Simulation summary

With PBE0-D3(BJ), we obtain for gaseous Te(iPr)2 a dipole moment of 1.64 D, a HOMO energy of -5.60 eV, a calculated HOMO-LUMO gap of 5.20 eV, a zero-point energy of 491.5 kJ/mol, a standard entropy at 298 K of 419 J/(mol K) and a harmonic wavenumber of the strongest infrared band of 3030 cm-1. Calculations on gaseous SbMe2(NHMe) (name: dimethyl(methylamido)antimony) with ωB97M-V without VV10//ωB97X-D3(BJ) yield a dipole moment of 0.85 D. Calculations on an isolated pair of neutral Li and Ni atoms (lowest electronic state found, positive if the Ni end is positive) with scalar-relativistic r2SCAN yield a dipole moment (0.7 Å apart) of -2.59 D, a dipole moment (0.8 Å apart) of -2.87 D, a dipole moment (0.9 Å apart) of -2.90 D, a dipole moment (1 Å apart) of -2.78 D, a dipole moment (1.1 Å apart) of -2.62 D and a dipole moment (1.2 Å apart) of -2.49 D. With PBE0-D3(BJ), we obtain for gaseous Zr(CH3O)(MeCp)2(CH3) a dipole moment of 1.72 D, a HOMO energy of -6.19 eV, a calculated HOMO-LUMO gap of 5.75 eV, a zero-point energy of 790.4 kJ/mol and a standard entropy at 298 K of 577 J/(mol K). Calculations on gaseous SiHFBr (name: bromofluorosilyl radical) with ωB97M-V without VV10//ωB97X-D3(BJ) yield a dipole moment of 1.22 D. With PBE0-D3(BJ), we obtain for gaseous Al(OAc)3 a dipole moment of 0.17 D, a HOMO energy of -8.86 eV, a calculated HOMO-LUMO gap of 8.64 eV, a zero-point energy of 414.0 kJ/mol, a standard entropy at 298 K of 512 J/(mol K) and a harmonic wavenumber of the strongest infrared band of 1554 cm-1. With PBE0-D3(BJ), we obtain for gaseous AsF a dipole moment of 1.67 D, a HOMO energy of -6.84 eV, a calculated HOMO-LUMO gap of 4.08 eV, a zero-point energy of 4.1 kJ/mol, a standard entropy at 298 K of 237 J/(mol K) and a harmonic wavenumber of the strongest infrared band of 688 cm-1. Calculations on gaseous Cu(nacnac)(CNMe) (CNMe: methyl isocyanide, nacnac: N,N'-dimethyl-2,4-pentanediiminato) with PBE0-D3(BJ) yield a dipole moment of 4.62 D, a HOMO energy of -4.77 eV, a calculated HOMO-LUMO gap of 4.36 eV, a zero-point energy of 632.7 kJ/mol, a standard entropy at 298 K of 551 J/(mol K) and a harmonic wavenumber of the strongest infrared band of 2261 cm-1. With scalar-relativistic r2SCAN, we obtain for an isolated system of one neutral zinc atom and one neutral krypton atom (lowest state found, a positive value means Kr is the positive end of the dipole) a dipole moment (2 Å apart) of 4.04 D, a dipole moment (2.2 Å apart) of 3.31 D, a dipole moment (2.4 Å apart) of 2.58 D, a dipole moment (2.6 Å apart) of 1.93 D, a dipole moment (2.8 Å apart) of 1.39 D and a dipole moment (3 Å apart) of 0.97 D. With PBE0-D3(BJ), we obtain for gaseous AuMe3(PF3) a dipole moment of 0.93 D, a HOMO energy of -6.89 eV, a calculated HOMO-LUMO gap of 5.63 eV, a zero-point energy of 315.1 kJ/mol, a standard entropy at 298 K of 485 J/(mol K) and a harmonic wavenumber of the strongest infrared band of 908 cm-1. Calculations on gaseous SiHBrI2 (name: bromodiiodosilane) with ωB97M-V without VV10//ωB97X-D3(BJ) yield a dipole moment of 0.52 D. Calculations on an isolated system of one neutral neon atom and one neutral germanium atom (lowest state found, a positive value means Ge is the positive end of the dipole) with scalar-relativistic r2SCAN yield a dipole moment (1.6 Å apart) of -2.69 D, a dipole moment (1.8 Å apart) of -2.02 D, a dipole moment (2 Å apart) of -1.45 D, a dipole moment (2.2 Å apart) of -0.99 D, a dipole moment (2.4 Å apart) of -0.66 D and a dipole moment (2.6 Å apart) of -0.43 D. With PBE0-D3(BJ), we obtain for gaseous Si(NMe2)3(hmds) (hmds: bis(trimethylsilyl)amido) a dipole moment of 0.59 D, a HOMO energy of -5.97 eV, a calculated HOMO-LUMO gap of 5.68 eV, a zero-point energy of 1262.2 kJ/mol, a standard entropy at 298 K of 768 J/(mol K) and a harmonic wavenumber of the strongest infrared band of 958 cm-1. With PBE0-D3(BJ), we obtain for gaseous GeCl3(OSiMe3) a dipole moment of 2.20 D, a HOMO energy of -8.50 eV, a calculated HOMO-LUMO gap of 6.69 eV, a zero-point energy of 315.1 kJ/mol, a standard entropy at 298 K of 516 J/(mol K) and a harmonic wavenumber of the strongest infrared band of 968 cm-1. Calculations on gaseous SnCl2(OMe) (name: dichloro(methoxo)tin) with ωB97M-V without VV10//ωB97X-D3(BJ) yield a dipole moment of 2.65 D. With ωB97M-V without VV10//ωB97X-D3(BJ), we obtain for gaseous NHBr2 (name: dibromoamine) a dipole moment of 1.16 D and a mean static electronic polarizability of 8.32 Å³.